Simulation summary

formula  symmetry  case  theory  remark  substitution energy [eV]
Sr$_{2}$Pd$_{2}$In  P$\bar{1}$, #2  Ag at the In position, substituted fraction x = 1/6  PET-MAD-S 1.6 (machine-learned potential)  -  0.75
Zn$_{3}$Si$_{2}$GeN$_{6}$  P31m, #157  Ga at the Si position, substituted fraction x = 1/6  PET-OMat-S (machine-learned potential)  -  1.29
nickel orthotellurate (Ni$_{3}$TeO$_{6}$)  R3, #146  Cl at the O position (site 2 of 2), substituted fraction x = 1/24  PBEsol  not the ground state  2.39
GaAlO3  R-3  Pb substituting for Ga, 1 in 8  PBE+D3  doubtful: it includes the strain energy of another functional's geometry  4.55
TaNbP2  P-6m2  Hf substituting for Ta, 1 in 9  LDA  doubtful: it includes the strain energy of another functional's geometry  -0.12
Ba2AgAuBi2  P-6m2  Pb substituting for Au, 1 in 4  LDA  doubtful  1.51
YAlO3  R-3c  Zn substituting for Al, 1 in 8  MACE-MPA-0 (machine-learned potential)  -  5.71
In$_{5}$AlAs$_{6}$  P1, #1  Pb at the In position (site 2 of 5), substituted fraction x = 1/10  vdW-DF  doubtful: it includes the strain energy of another functional's geometry  0.96
ordered CdS$_{0.5}$Se$_{0.5}$  R3m, #160  P at the S position, substituted fraction x = 1/7  PBE  doubtful: it includes the strain energy of another functional's geometry  2.21
cubic SrTiO3  Pm-3m  Sn substituting for Ti, 1 in 8  PBE  -  5.72
ordered Ge$_{0.4}$Si$_{0.6}$  Cm, #8  B at the Si position (next to 1 Ge and 3 Si), substituted fraction x = 1/18  PBEsol  -  0.62
Zr3ScN4  Pm-3m  O substituting for N (next to 2 Sc and 4 Zr), 1 in 16  PBE  -  -1.68
ordered Hf$_{0.75}$Zr$_{0.25}$N  P4/mmm, #123  Ta at the Zr position, substituted fraction x = 1/4  PET-MAD-S 1.6 (machine-learned potential)  -  1.85
Si4C3Ge  Amm2  Ga substituting for Si (next to 4 C), 1 in 16  PET-MAD-S 1.6 (machine-learned potential)  -  -0.56
NaPd$_{3}$  I4/mmm, #139  Pt at the Pd position (site 1 of 2), substituted fraction x = 1/24  PBEsol  -  -0.07
AgCuAl6  Pmmm  Ni substituting for Cu, 1 in 4  PBE  -  -0.60
PbSiC$_{2}$  P3m1, #156  Al at the Si position (site 3 of 3), substituted fraction x = 1/12  LDA  doubtful: it includes the strain energy of another functional's geometry  0.03
ordered Ga$_{0.5}$Al$_{0.5}$P  R3m, #160  C at the P position (next to 1 Al and 3 Ga), substituted fraction x = 1/14  PET-OMat-S (machine-learned potential)  -  2.44
Ta6NiZn  Pm-3  Cd substituting for Zn, 1 in 4  PET-OMAD-S (machine-learned potential)  -  0.82
hcp In  P63/mmc  V substituting for In, 1 in 36  PET-OMat-S (machine-learned potential)  -  1.60
W$_{2}$MoGe$_{2}$Si$_{4}$  Fmm2, #42  vanadium at the W position (next to 2 Ge and 8 Si), substituted fraction x = 1/6  PET-MAD-S 1.6 (machine-learned potential)  -  -0.34
orthorhombic tridymite (silicon dioxide)  C222$_{1}$, #20  Ga at the Si position, substituted fraction x = 1/12  PBE+D3  doubtful: it includes the strain energy of another functional's geometry  5.72
AuLaO$_{2}$  P6$_{3}$/mmc, #194  Hg at the La position, substituted fraction x = 1/8  PBEsol  -  9.29
Y$_{2}$Sc$_{3}$N$_{5}$  C2/m, #12  Zr at the Sc position (site 1 of 2), substituted fraction x = 1/9  PBEsol  doubtful  -0.65
FeNiAs$_{4}$  R$\bar{3}$m, #166  Ge at the As position (4-fold site), substituted fraction x = 1/16  PBE  doubtful: it includes the strain energy of another functional's geometry  -0.01
AuCuSn$_{2}$  R3, #146  Zn at the Au position (site 1 of 3), substituted fraction x = 1/6  PET-MAD-S 1.6 (machine-learned potential)  -  0.33
tin monophosphide (SnP)  P$\bar{3}$m1, #164  Pb at the Sn position, substituted fraction x = 1/18  PBE+D3(BJ)  -  0.23
InGa$_{2}$N$_{3}$  P3m1, #156  Zn at the Ga position (site 3 of 4), substituted fraction x = 1/12  PBEsol  doubtful  2.29
Cd3SSe2  Cm  As substituting for S (site 1 of 2), 1 in 6  PET-OMat-S (machine-learned potential)  -  1.69
Ti$_{2}$NbCAs$_{2}$  P3m1, #156  Zr at the Ti position (6-fold site), substituted fraction x = 1/8  PBEsol  -  -0.08
Ba$_{2}$Ge  Pnma, #62  Ga at the Ge position, substituted fraction x = 1/8  PET-OMat-S+D3(BJ) (machine-learned potential)  -  0.92
TaCo$_{2}$  Fd$\bar{3}$m, #227  Ni at the Co position, substituted fraction x = 1/16  PBEsol  -  0.00